Formula  Space group  System  Method  Strain energy E$_s$ [meV atom⁻¹]  Half-trace of the in-plane stress tensor (compression negative) [GPa]
monoclinic CuCd$_2$InSe$_4$  Cm, No. 8  ε$_{biax}$ = +2% in the (010) plane, all other strains zero  DFT-PBEsol  7.755  2.289
cubic TaNiGa  F$\bar{4}$3m, No. 216  (001) plane strained biaxially by -1%  DFT-r2SCAN  3.247  -3.414